Relaxed structures from a DFT study of the Pd vacancy on Si-terminated MnP-type PdSi(100)

They can include metastable forms and reference structures, such as a clean host or a free molecule. Learned potentials proposed many of the starting structures, and made any amorphous part.

A slab (Pd63Si56), relaxed in r2SCAN with the first 56 atoms held:
119
Lattice="13.8002 0 0 6.9001 12.2611 0 0 0 24" pbc="T T F"
Pd 4.313 1.894 6.533
Pd 7.763 1.894 6.533
Pd 11.213 1.894 6.533
Pd 14.663 1.894 6.533
Pd 2.587 4.237 6.5
Pd 6.038 4.237 6.5
Pd 9.488 4.237 6.5
Pd 12.938 4.237 6.5
Pd 7.763 8.024 6.533
Pd 11.213 8.024 6.533
Pd 14.663 8.024 6.533
Pd 18.113 8.024 6.533
Pd 6.038 10.367 6.5
Pd 9.488 10.367 6.5
Pd 12.938 10.367 6.5
Pd 16.388 10.367 6.5
Si 4.313 5.688 7.499
Si 7.763 5.688 7.499
Si 11.213 5.688 7.499
Si 14.663 5.688 7.499
Si 7.763 11.818 7.499
Si 11.213 11.818 7.499
Si 14.663 11.818 7.499
Si 18.113 11.818 7.499
Si 2.587 2.622 8.326
Si 6.038 2.622 8.326
Si 9.488 2.622 8.326
Si 12.938 2.622 8.326
Si 6.038 8.753 8.326
Si 9.488 8.753 8.326
Si 12.938 8.753 8.326
Si 16.388 8.753 8.326
Pd 0.863 1.171 9.325
Pd 4.313 1.171 9.325
Pd 7.763 1.171 9.325
Pd 11.213 1.171 9.325
Pd 6.038 4.959 9.292
Pd 9.488 4.959 9.292
Pd 12.938 4.959 9.292
Pd 16.388 4.959 9.292
Pd 4.313 7.302 9.325
Pd 7.763 7.302 9.325
Pd 11.213 7.302 9.325
Pd 14.663 7.302 9.325
Pd 9.488 11.09 9.292
Pd 12.938 11.09 9.292
Pd 16.388 11.09 9.292
Pd 19.838 11.09 9.292
Si 4.313 3.508 10.29
Si 7.763 3.508 10.29
Si 11.213 3.508 10.29
Si 14.663 3.508 10.29
Si 7.763 9.639 10.29
Si 11.213 9.639 10.29
Si 14.663 9.639 10.29
Si 18.113 9.639 10.29
Si 2.6 0.399 11.171
Si 6.033 0.406 11.162
Si 9.482 0.404 11.178
Si 12.926 0.404 11.178
Si 6.042 6.548 11.178
Si 9.492 6.536 11.168
Si 12.944 6.533 11.167
Si 16.384 6.572 11.161
Pd 2.606 4.234 12.002
Pd 6.002 4.215 12.049
Pd 4.323 1.876 12.095
Pd 7.744 1.889 12.085
Pd 11.198 1.876 12.097
Pd 14.667 1.891 12.075
Pd 9.46 4.214 12.096
Pd 12.964 4.202 12.091
Pd 7.799 7.994 12.075
Pd 11.218 7.997 12.077
Pd 14.622 8.008 12.064
Pd 18.119 8.01 12.113
Pd 6.009 10.333 12.112
Pd 9.517 10.334 12.093
Pd 12.909 10.337 12.083
Pd 16.429 10.338 12.121
Si 11.242 5.701 13.114
Si 7.796 11.869 13.081
Si 14.625 11.86 13.066
Si 7.733 5.658 13.189
Si 14.7 5.676 13.179
Si 11.224 11.789 13.234
Si 18.121 11.792 13.214
Si 4.236 5.829 13.278
Si 2.65 2.692 13.847
Si 9.484 2.587 14.001
Si 12.993 2.564 13.987
Si 5.907 2.664 13.997
Si 9.432 8.677 13.995
Si 13.008 8.691 13.984
Si 5.67 8.693 14.133
Si 16.775 8.696 14.127
Pd 5.987 4.967 14.749
Pd 16.395 4.917 14.82
Pd 9.624 4.976 14.85
Pd 7.59 7.404 14.843
Pd 14.856 7.427 14.824
Pd 4.234 1.232 14.9
Pd 11.231 1.232 14.882
Pd 1.01 1.32 14.901
Pd 7.657 1.354 14.861
Pd 12.89 4.957 14.865
Pd 11.226 7.435 14.866
Pd 9.369 11.043 14.865
Pd 13.065 11.079 14.861
Pd 6.295 11.183 14.864
Pd 16.125 11.21 14.862
Si 7.775 3.664 15.636
Si 11.233 9.741 15.678
Si 18.104 10.249 15.655
Si 11.23 3.459 15.814
Si 7.746 9.555 15.804
Si 14.683 9.567 15.803
Si 14.585 3.63 15.871
Si 2.841 2.669 16.321

A slab (Pd63Si56), relaxed in r2SCAN with the first 56 atoms held:
119
Lattice="13.8002 0 0 6.9001 12.2611 0 0 0 24" pbc="T T F"
Pd 4.313 1.894 6.533
Pd 7.763 1.894 6.533
Pd 11.213 1.894 6.533
Pd 14.663 1.894 6.533
Pd 2.587 4.237 6.5
Pd 6.038 4.237 6.5
Pd 9.488 4.237 6.5
Pd 12.938 4.237 6.5
Pd 7.763 8.024 6.533
Pd 11.213 8.024 6.533
Pd 14.663 8.024 6.533
Pd 18.113 8.024 6.533
Pd 6.038 10.367 6.5
Pd 9.488 10.367 6.5
Pd 12.938 10.367 6.5
Pd 16.388 10.367 6.5
Si 4.313 5.688 7.499
Si 7.763 5.688 7.499
Si 11.213 5.688 7.499
Si 14.663 5.688 7.499
Si 7.763 11.818 7.499
Si 11.213 11.818 7.499
Si 14.663 11.818 7.499
Si 18.113 11.818 7.499
Si 2.587 2.622 8.326
Si 6.038 2.622 8.326
Si 9.488 2.622 8.326
Si 12.938 2.622 8.326
Si 6.038 8.753 8.326
Si 9.488 8.753 8.326
Si 12.938 8.753 8.326
Si 16.388 8.753 8.326
Pd 0.863 1.171 9.325
Pd 4.313 1.171 9.325
Pd 7.763 1.171 9.325
Pd 11.213 1.171 9.325
Pd 6.038 4.959 9.292
Pd 9.488 4.959 9.292
Pd 12.938 4.959 9.292
Pd 16.388 4.959 9.292
Pd 4.313 7.302 9.325
Pd 7.763 7.302 9.325
Pd 11.213 7.302 9.325
Pd 14.663 7.302 9.325
Pd 9.488 11.09 9.292
Pd 12.938 11.09 9.292
Pd 16.388 11.09 9.292
Pd 19.838 11.09 9.292
Si 4.313 3.508 10.29
Si 7.763 3.508 10.29
Si 11.213 3.508 10.29
Si 14.663 3.508 10.29
Si 7.763 9.639 10.29
Si 11.213 9.639 10.29
Si 14.663 9.639 10.29
Si 18.113 9.639 10.29
Si 9.514 6.534 11.145
Si 16.357 6.579 11.133
Si 2.603 0.405 11.186
Si 6.025 0.417 11.176
Si 9.483 0.425 11.176
Si 12.926 0.406 11.167
Si 12.926 6.53 11.172
Si 6.029 6.581 11.162
Pd 2.592 4.219 11.984
Pd 4.323 1.887 12.097
Pd 7.736 1.909 12.075
Pd 11.222 1.853 12.087
Pd 14.647 1.881 12.079
Pd 9.569 4.184 12.056
Pd 12.901 4.179 12.098
Pd 7.823 7.995 12.08
Pd 11.206 7.958 12.097
Pd 18.104 7.986 12.125
Pd 14.624 8.06 12.065
Pd 9.502 10.321 12.103
Pd 6.001 10.391 12.089
Pd 12.832 10.37 12.101
Pd 16.442 10.364 12.085
Pd 5.96 4.271 12.172
Si 7.805 5.685 12.921
Si 14.609 5.749 13.022
Si 7.763 11.833 13.07
Si 14.643 11.795 13.109
Si 4.214 5.736 13.208
Si 18.156 11.825 13.241
Si 11.285 5.599 13.288
Si 11.11 11.836 13.267
Si 2.601 2.699 13.897
Si 6.11 2.532 14.028
Si 9.378 2.641 13.983
Si 9.311 8.56 14.046
Si 12.887 8.733 13.98
Si 16.527 8.737 14.007
Si 13.005 2.562 14.07
Si 5.088 7.875 14.497
Pd 16.143 5.073 14.695
Pd 7.816 1.097 14.84
Pd 9.334 4.953 14.77
Pd 7.406 7.205 14.824
Pd 14.692 7.471 14.818
Pd 1.007 1.259 14.882
Pd 4.263 1.363 14.911
Pd 11.12 1.355 14.87
Pd 13.22 4.887 14.89
Pd 11.189 7.366 14.881
Pd 9.261 10.949 14.866
Pd 12.895 11.063 14.879
Pd 16.343 11.056 14.875
Pd 19.995 11.286 14.861
Si 6.894 4.606 15.002
Pd 4.912 5.685 15.515
Si 11.243 3.747 15.627
Si 7.444 9.456 15.589
Si 18.27 9.895 15.646
Si 11.097 9.665 15.694
Si 14.624 9.647 15.759
Si 14.966 3.401 15.988
Si 3.735 3.504 16.06

A slab (Pd63Si56), relaxed in r2SCAN with the first 56 atoms held:
119
Lattice="13.8002 0 0 6.9001 12.2611 0 0 0 24" pbc="T T F"
Pd 4.313 1.894 6.533
Pd 7.763 1.894 6.533
Pd 11.213 1.894 6.533
Pd 14.663 1.894 6.533
Pd 2.587 4.237 6.5
Pd 6.038 4.237 6.5
Pd 9.488 4.237 6.5
Pd 12.938 4.237 6.5
Pd 7.763 8.024 6.533
Pd 11.213 8.024 6.533
Pd 14.663 8.024 6.533
Pd 18.113 8.024 6.533
Pd 6.038 10.367 6.5
Pd 9.488 10.367 6.5
Pd 12.938 10.367 6.5
Pd 16.388 10.367 6.5
Si 4.313 5.688 7.499
Si 7.763 5.688 7.499
Si 11.213 5.688 7.499
Si 14.663 5.688 7.499
Si 7.763 11.818 7.499
Si 11.213 11.818 7.499
Si 14.663 11.818 7.499
Si 18.113 11.818 7.499
Si 2.587 2.622 8.326
Si 6.038 2.622 8.326
Si 9.488 2.622 8.326
Si 12.938 2.622 8.326
Si 6.038 8.753 8.326
Si 9.488 8.753 8.326
Si 12.938 8.753 8.326
Si 16.388 8.753 8.326
Pd 0.863 1.171 9.325
Pd 4.313 1.171 9.325
Pd 7.763 1.171 9.325
Pd 11.213 1.171 9.325
Pd 6.038 4.959 9.292
Pd 9.488 4.959 9.292
Pd 12.938 4.959 9.292
Pd 16.388 4.959 9.292
Pd 4.313 7.302 9.325
Pd 7.763 7.302 9.325
Pd 11.213 7.302 9.325
Pd 14.663 7.302 9.325
Pd 9.488 11.09 9.292
Pd 12.938 11.09 9.292
Pd 16.388 11.09 9.292
Pd 19.838 11.09 9.292
Si 4.313 3.508 10.29
Si 7.763 3.508 10.29
Si 11.213 3.508 10.29
Si 14.663 3.508 10.29
Si 7.763 9.639 10.29
Si 11.213 9.639 10.29
Si 14.663 9.639 10.29
Si 18.113 9.639 10.29
Si 2.598 0.421 11.173
Si 6.037 0.404 11.167
Si 9.46 0.41 11.18
Si 12.935 0.412 11.168
Si 9.523 6.534 11.156
Si 12.933 6.533 11.163
Si 6.059 6.574 11.172
Si 16.405 6.579 11.155
Pd 2.603 4.234 12.011
Pd 4.34 1.906 12.099
Pd 7.728 1.878 12.098
Pd 11.195 1.873 12.076
Pd 14.66 1.88 12.082
Pd 5.986 4.249 12.068
Pd 9.504 4.19 12.07
Pd 12.92 4.192 12.094
Pd 7.834 7.996 12.068
Pd 11.224 8.017 12.084
Pd 14.645 8.014 12.068
Pd 12.947 10.349 12.075
Pd 16.398 10.326 12.073
Pd 6.045 10.393 12.087
Pd 9.457 10.361 12.076
Pd 18.151 7.966 12.183
Si 7.811 5.691 13.061
Si 14.633 5.707 13.111
Si 11.206 11.85 13.117
Si 18.121 11.843 13.114
Si 11.225 5.666 13.183
Si 7.73 11.808 13.21
Si 14.676 11.765 13.21
Si 4.218 5.695 13.315
Si 2.601 2.68 13.86
Si 9.417 2.604 13.975
Si 12.989 2.553 13.999
Si 5.947 2.666 14.045
Si 16.415 8.634 13.953
Si 9.521 8.75 13.955
Si 12.869 8.753 13.987
Si 5.506 7.51 14.437
Pd 6.171 5.058 14.721
Pd 16.187 4.939 14.776
Pd 7.836 7.377 14.844
Pd 16.458 11.027 14.825
Pd 7.696 1.233 14.869
Pd 0.985 1.253 14.908
Pd 4.221 1.259 14.879
Pd 11.17 1.31 14.856
Pd 9.431 4.946 14.852
Pd 12.987 4.94 14.878
Pd 11.189 7.358 14.895
Pd 14.607 7.432 14.85
Pd 9.544 11.056 14.866
Pd 12.805 11.078 14.879
Pd 19.765 11.224 14.859
Si 18.325 9.462 15.289
Si 7.635 9.686 15.462
Si 11.185 3.558 15.731
Si 14.612 9.724 15.689
Si 7.719 3.492 15.754
Si 11.178 9.58 15.867
Si 14.55 3.517 15.955
Si 2.85 2.637 16.325

A slab (Pd63Si56), relaxed in r2SCAN with the first 56 atoms held:
119
Lattice="13.8002 0 0 6.9001 12.2611 0 0 0 24" pbc="T T F"
Pd 4.313 1.894 6.533
Pd 7.763 1.894 6.533
Pd 11.213 1.894 6.533
Pd 14.663 1.894 6.533
Pd 2.587 4.237 6.5
Pd 6.038 4.237 6.5
Pd 9.488 4.237 6.5
Pd 12.938 4.237 6.5
Pd 7.763 8.024 6.533
Pd 11.213 8.024 6.533
Pd 14.663 8.024 6.533
Pd 18.113 8.024 6.533
Pd 6.038 10.367 6.5
Pd 9.488 10.367 6.5
Pd 12.938 10.367 6.5
Pd 16.388 10.367 6.5
Si 4.313 5.688 7.499
Si 7.763 5.688 7.499
Si 11.213 5.688 7.499
Si 14.663 5.688 7.499
Si 7.763 11.818 7.499
Si 11.213 11.818 7.499
Si 14.663 11.818 7.499
Si 18.113 11.818 7.499
Si 2.587 2.622 8.326
Si 6.038 2.622 8.326
Si 9.488 2.622 8.326
Si 12.938 2.622 8.326
Si 6.038 8.753 8.326
Si 9.488 8.753 8.326
Si 12.938 8.753 8.326
Si 16.388 8.753 8.326
Pd 0.863 1.171 9.325
Pd 4.313 1.171 9.325
Pd 7.763 1.171 9.325
Pd 11.213 1.171 9.325
Pd 6.038 4.959 9.292
Pd 9.488 4.959 9.292
Pd 12.938 4.959 9.292
Pd 16.388 4.959 9.292
Pd 4.313 7.302 9.325
Pd 7.763 7.302 9.325
Pd 11.213 7.302 9.325
Pd 14.663 7.302 9.325
Pd 9.488 11.09 9.292
Pd 12.938 11.09 9.292
Pd 16.388 11.09 9.292
Pd 19.838 11.09 9.292
Si 4.313 3.508 10.29
Si 7.763 3.508 10.29
Si 11.213 3.508 10.29
Si 14.663 3.508 10.29
Si 7.763 9.639 10.29
Si 11.213 9.639 10.29
Si 14.663 9.639 10.29
Si 18.113 9.639 10.29
Si 9.488 0.417 11.148
Si 16.388 6.548 11.14
Si 6.061 6.561 11.146
Si 12.915 6.561 11.146
Si 2.587 0.443 11.184
Si 6.044 0.415 11.193
Si 12.931 0.415 11.193
Si 9.488 6.556 11.154
Pd 6.086 4.204 12.038
Pd 12.889 4.205 12.038
Pd 16.388 10.341 12.029
Pd 4.329 1.896 12.103
Pd 7.805 1.879 12.091
Pd 11.17 1.879 12.091
Pd 14.646 1.896 12.103
Pd 9.488 4.21 12.082
Pd 7.764 8.019 12.091
Pd 11.211 8.02 12.091
Pd 14.662 8.001 12.091
Pd 18.114 8.001 12.091
Pd 6.026 10.322 12.098
Pd 12.949 10.323 12.097
Pd 9.487 10.37 12.099
Pd 2.587 4.262 12.158
Si 4.42 5.671 13.071
Si 7.836 5.728 13.145
Si 11.14 5.73 13.143
Si 14.554 5.671 13.072
Si 14.684 11.825 13.131
Si 18.091 11.824 13.131
Si 7.713 11.805 13.161
Si 11.262 11.805 13.161
Si 16.388 8.793 13.907
Si 9.489 2.583 14.041
Si 5.997 2.737 13.993
Si 12.979 2.739 13.994
Si 9.488 8.863 14.024
Si 5.941 8.67 14.054
Si 13.035 8.671 14.054
Si 2.587 2.715 14.269
Pd 6.199 5.057 14.742
Pd 12.773 5.058 14.742
Si 16.388 5.114 14.692
Pd 0.698 1.179 14.848
Pd 4.476 1.178 14.848
Pd 7.667 1.274 14.855
Pd 11.31 1.274 14.855
Pd 9.49 4.993 14.875
Pd 4.135 7.246 14.859
Pd 14.841 7.246 14.859
Pd 7.811 7.464 14.878
Pd 11.165 7.465 14.878
Pd 13.111 11.019 14.898
Pd 19.666 11.018 14.898
Pd 16.387 11.058 14.858
Pd 9.488 11.214 14.95
Si 7.775 3.52 15.741
Si 11.203 3.517 15.744
Si 7.705 9.727 15.758
Si 11.272 9.728 15.757
Si 14.77 9.518 15.871
Si 18.006 9.518 15.87
Si 2.587 1.111 16.25

A slab (Pd63Si56), relaxed in r2SCAN with the first 56 atoms held:
119
Lattice="13.8002 0 0 6.9001 12.2611 0 0 0 24" pbc="T T F"
Pd 4.313 1.894 6.533
Pd 7.763 1.894 6.533
Pd 11.213 1.894 6.533
Pd 14.663 1.894 6.533
Pd 2.587 4.237 6.5
Pd 6.038 4.237 6.5
Pd 9.488 4.237 6.5
Pd 12.938 4.237 6.5
Pd 7.763 8.024 6.533
Pd 11.213 8.024 6.533
Pd 14.663 8.024 6.533
Pd 18.113 8.024 6.533
Pd 6.038 10.367 6.5
Pd 9.488 10.367 6.5
Pd 12.938 10.367 6.5
Pd 16.388 10.367 6.5
Si 4.313 5.688 7.499
Si 7.763 5.688 7.499
Si 11.213 5.688 7.499
Si 14.663 5.688 7.499
Si 7.763 11.818 7.499
Si 11.213 11.818 7.499
Si 14.663 11.818 7.499
Si 18.113 11.818 7.499
Si 2.587 2.622 8.326
Si 6.038 2.622 8.326
Si 9.488 2.622 8.326
Si 12.938 2.622 8.326
Si 6.038 8.753 8.326
Si 9.488 8.753 8.326
Si 12.938 8.753 8.326
Si 16.388 8.753 8.326
Pd 0.863 1.171 9.325
Pd 4.313 1.171 9.325
Pd 7.763 1.171 9.325
Pd 11.213 1.171 9.325
Pd 6.038 4.959 9.292
Pd 9.488 4.959 9.292
Pd 12.938 4.959 9.292
Pd 16.388 4.959 9.292
Pd 4.313 7.302 9.325
Pd 7.763 7.302 9.325
Pd 11.213 7.302 9.325
Pd 14.663 7.302 9.325
Pd 9.488 11.09 9.292
Pd 12.938 11.09 9.292
Pd 16.388 11.09 9.292
Pd 19.838 11.09 9.292
Si 4.313 3.508 10.29
Si 7.763 3.508 10.29
Si 11.213 3.508 10.29
Si 14.663 3.508 10.29
Si 7.763 9.639 10.29
Si 11.213 9.639 10.29
Si 14.663 9.639 10.29
Si 18.113 9.639 10.29
Si 2.618 0.439 11.134
Si 12.907 0.438 11.134
Si 6.039 0.401 11.182
Si 9.486 0.401 11.183
Si 12.947 6.537 11.188
Si 16.379 6.537 11.188
Si 6.045 6.552 11.164
Si 9.48 6.551 11.164
Pd 4.316 1.875 12.107
Pd 7.763 1.883 12.093
Pd 11.209 1.875 12.107
Pd 14.662 1.871 12.108
Pd 2.597 4.212 12.068
Pd 6.028 4.213 12.064
Pd 9.497 4.213 12.064
Pd 12.928 4.212 12.068
Pd 11.22 8 12.088
Pd 14.663 8.005 12.092
Pd 18.106 8 12.088
Pd 7.763 8.054 12.085
Pd 12.918 10.323 12.094
Pd 16.407 10.323 12.094
Pd 5.97 10.361 12.063
Pd 9.555 10.361 12.062
Si 7.763 11.805 12.915
Si 7.763 5.726 13.115
Si 14.662 11.815 13.128
Si 14.662 5.628 13.225
Si 4.373 5.707 13.204
Si 11.153 5.707 13.204
Si 11.236 11.807 13.198
Si 18.09 11.807 13.198
Si 6.078 2.636 13.977
Si 9.447 2.635 13.978
Si 2.633 2.683 14.035
Si 12.892 2.682 14.035
Si 12.914 8.735 14.031
Si 16.41 8.734 14.031
Si 6.106 8.824 13.985
Si 9.419 8.824 13.985
Si 0.863 1.226 14.684
Pd 12.813 5.02 14.777
Pd 16.512 5.02 14.776
Pd 9.253 11.204 14.846
Pd 20.072 11.204 14.845
Pd 7.762 1.245 14.895
Pd 4.393 1.256 14.874
Pd 11.132 1.255 14.874
Pd 6.146 4.957 14.879
Pd 9.379 4.956 14.879
Pd 7.763 7.395 14.897
Pd 14.662 7.366 14.867
Pd 4.409 7.484 14.889
Pd 11.117 7.483 14.889
Pd 12.994 11.08 14.889
Pd 16.331 11.079 14.889
Si 11.089 9.825 15.729
Si 18.236 9.825 15.729
Si 4.371 3.549 15.752
Si 11.154 3.548 15.752
Si 14.662 9.584 15.796
Si 7.763 3.441 15.887
Si 7.763 9.565 15.943

A slab (Pd63Si56), relaxed in r2SCAN with the first 56 atoms held:
119
Lattice="13.8002 0 0 6.9001 12.2611 0 0 0 24" pbc="T T F"
Pd 4.313 1.894 6.533
Pd 7.763 1.894 6.533
Pd 11.213 1.894 6.533
Pd 14.663 1.894 6.533
Pd 2.587 4.237 6.5
Pd 6.038 4.237 6.5
Pd 9.488 4.237 6.5
Pd 12.938 4.237 6.5
Pd 7.763 8.024 6.533
Pd 11.213 8.024 6.533
Pd 14.663 8.024 6.533
Pd 18.113 8.024 6.533
Pd 6.038 10.367 6.5
Pd 9.488 10.367 6.5
Pd 12.938 10.367 6.5
Pd 16.388 10.367 6.5
Si 4.313 5.688 7.499
Si 7.763 5.688 7.499
Si 11.213 5.688 7.499
Si 14.663 5.688 7.499
Si 7.763 11.818 7.499
Si 11.213 11.818 7.499
Si 14.663 11.818 7.499
Si 18.113 11.818 7.499
Si 2.587 2.622 8.326
Si 6.038 2.622 8.326
Si 9.488 2.622 8.326
Si 12.938 2.622 8.326
Si 6.038 8.753 8.326
Si 9.488 8.753 8.326
Si 12.938 8.753 8.326
Si 16.388 8.753 8.326
Pd 0.863 1.171 9.325
Pd 4.313 1.171 9.325
Pd 7.763 1.171 9.325
Pd 11.213 1.171 9.325
Pd 6.038 4.959 9.292
Pd 9.488 4.959 9.292
Pd 12.938 4.959 9.292
Pd 16.388 4.959 9.292
Pd 4.313 7.302 9.325
Pd 7.763 7.302 9.325
Pd 11.213 7.302 9.325
Pd 14.663 7.302 9.325
Pd 9.488 11.09 9.292
Pd 12.938 11.09 9.292
Pd 16.388 11.09 9.292
Pd 19.838 11.09 9.292
Si 4.313 3.508 10.29
Si 7.763 3.508 10.29
Si 11.213 3.508 10.29
Si 14.663 3.508 10.29
Si 7.763 9.639 10.29
Si 11.213 9.639 10.29
Si 14.663 9.639 10.29
Si 18.113 9.639 10.29
Si 2.605 0.436 11.14
Si 12.92 6.57 11.141
Si 16.39 6.578 11.13
Si 6.041 0.399 11.186
Si 9.473 0.418 11.164
Si 12.904 0.424 11.155
Si 6.055 6.547 11.153
Si 9.496 6.538 11.168
Pd 6.065 4.198 12.046
Pd 16.414 10.346 12.05
Pd 4.324 1.896 12.087
Pd 7.759 1.874 12.102
Pd 11.17 1.856 12.096
Pd 9.519 4.191 12.089
Pd 12.902 4.215 12.055
Pd 7.762 8.021 12.096
Pd 11.216 8.008 12.096
Pd 14.66 8.04 12.084
Pd 18.118 7.983 12.097
Pd 5.984 10.321 12.07
Pd 12.923 10.329 12.098
Pd 9.535 10.36 12.067
Pd 14.67 1.887 12.19
Pd 2.598 4.281 12.159
Si 7.74 11.792 12.935
Si 14.559 5.752 13.018
Si 7.836 5.696 13.115
Si 14.671 11.806 13.139
Si 4.412 5.645 13.169
Si 11.163 5.718 13.199
Si 11.237 11.782 13.211
Si 18.114 11.805 13.183
Si 2.69 2.577 13.94
Si 9.536 2.544 14.047
Si 6.006 2.66 13.988
Si 6.004 8.684 14.031
Si 9.426 8.825 13.992
Si 16.434 8.844 13.959
Si 13.1 2.795 14.08
Si 12.973 8.7 14.064
Pd 4.378 1.187 14.829
Pd 11.394 1.284 14.846
Pd 6.247 4.974 14.756
Pd 12.88 5.09 14.782
Si 16.253 5.227 14.776
Pd 14.83 7.338 14.844
Si 0.712 0.978 14.88
Pd 7.707 1.234 14.876
Pd 9.464 4.94 14.887
Pd 4.177 7.307 14.868
Pd 7.807 7.371 14.89
Pd 11.122 7.483 14.894
Pd 13.019 11.046 14.895
Pd 16.401 11.102 14.883
Pd 19.989 11.102 14.855
Pd 9.225 11.164 14.87
Pd 15.061 3.277 15.582
Si 11.268 3.559 15.75
Si 11.114 9.81 15.724
Si 7.804 3.44 15.778
Si 14.718 9.582 15.819
Si 18.179 9.654 15.813
Si 7.712 9.519 15.934

A slab (Pd63Si56), relaxed in r2SCAN with the first 56 atoms held:
119
Lattice="13.8002 0 0 6.9001 12.2611 0 0 0 24" pbc="T T F"
Pd 4.313 1.894 6.533
Pd 7.763 1.894 6.533
Pd 11.213 1.894 6.533
Pd 14.663 1.894 6.533
Pd 2.587 4.237 6.5
Pd 6.038 4.237 6.5
Pd 9.488 4.237 6.5
Pd 12.938 4.237 6.5
Pd 7.763 8.024 6.533
Pd 11.213 8.024 6.533
Pd 14.663 8.024 6.533
Pd 18.113 8.024 6.533
Pd 6.038 10.367 6.5
Pd 9.488 10.367 6.5
Pd 12.938 10.367 6.5
Pd 16.388 10.367 6.5
Si 4.313 5.688 7.499
Si 7.763 5.688 7.499
Si 11.213 5.688 7.499
Si 14.663 5.688 7.499
Si 7.763 11.818 7.499
Si 11.213 11.818 7.499
Si 14.663 11.818 7.499
Si 18.113 11.818 7.499
Si 2.587 2.622 8.326
Si 6.038 2.622 8.326
Si 9.488 2.622 8.326
Si 12.938 2.622 8.326
Si 6.038 8.753 8.326
Si 9.488 8.753 8.326
Si 12.938 8.753 8.326
Si 16.388 8.753 8.326
Pd 0.863 1.171 9.325
Pd 4.313 1.171 9.325
Pd 7.763 1.171 9.325
Pd 11.213 1.171 9.325
Pd 6.038 4.959 9.292
Pd 9.488 4.959 9.292
Pd 12.938 4.959 9.292
Pd 16.388 4.959 9.292
Pd 4.313 7.302 9.325
Pd 7.763 7.302 9.325
Pd 11.213 7.302 9.325
Pd 14.663 7.302 9.325
Pd 9.488 11.09 9.292
Pd 12.938 11.09 9.292
Pd 16.388 11.09 9.292
Pd 19.838 11.09 9.292
Si 4.313 3.508 10.29
Si 7.763 3.508 10.29
Si 11.213 3.508 10.29
Si 14.663 3.508 10.29
Si 7.763 9.639 10.29
Si 11.213 9.639 10.29
Si 14.663 9.639 10.29
Si 18.113 9.639 10.29
Si 6.064 6.559 11.147
Si 12.911 6.56 11.141
Si 16.385 6.577 11.126
Si 2.612 0.438 11.17
Si 6.031 0.403 11.185
Si 9.457 0.41 11.155
Si 12.931 0.416 11.176
Si 9.488 6.553 11.159
Pd 6.099 4.203 12.041
Pd 12.899 4.199 12.02
Pd 16.367 10.326 12.026
Pd 4.331 1.915 12.102
Pd 7.753 1.867 12.099
Pd 11.178 1.865 12.09
Pd 9.466 4.197 12.063
Pd 2.594 4.287 12.115
Pd 7.766 8.024 12.096
Pd 11.215 8.01 12.098
Pd 14.646 7.995 12.102
Pd 18.122 8.017 12.098
Pd 12.95 10.325 12.105
Pd 6.024 10.359 12.12
Pd 9.529 10.366 12.084
Pd 14.66 1.881 12.197
Si 4.449 5.689 13.06
Si 14.536 5.664 13.085
Si 7.758 11.814 13.074
Si 18.04 11.797 13.135
Si 7.836 5.712 13.158
Si 11.126 5.715 13.158
Si 11.284 11.811 13.185
Si 14.681 11.813 13.155
Si 12.903 2.617 13.852
Si 16.373 8.791 13.918
Si 9.45 2.645 14.011
Si 5.981 2.682 14.009
Si 9.454 8.815 14.011
Si 2.81 2.835 14.108
Si 5.933 8.665 14.056
Si 13.032 8.653 14.073
Pd 12.737 4.974 14.731
Si 16.416 5.149 14.685
Pd 11.127 1.229 14.838
Pd 6.193 5.016 14.753
Si 1.27 1.189 14.86
Pd 4.372 1.188 14.85
Pd 7.708 1.269 14.874
Pd 9.492 4.964 14.915
Pd 4.129 7.239 14.865
Pd 14.847 7.22 14.876
Pd 7.779 7.429 14.887
Pd 11.152 7.454 14.889
Pd 13.074 11.003 14.915
Pd 16.368 11.036 14.896
Pd 19.597 10.967 14.933
Pd 9.377 11.18 14.858
Si 11.197 9.746 15.719
Si 7.753 3.496 15.794
Si 11.175 3.471 15.839
Si 7.65 9.659 15.798
Si 14.758 9.492 15.886
Si 17.952 9.481 15.93
Pd 13.379 2.334 16.058
